DFT results

Task: estimate the DFT (r2SCAN) result for La2AlInSe4 [#6].
Answer: alloy formation enthalpy from the Pmc21 parent compounds LaInSe2 and LaAlSe2 9.449 meV per atom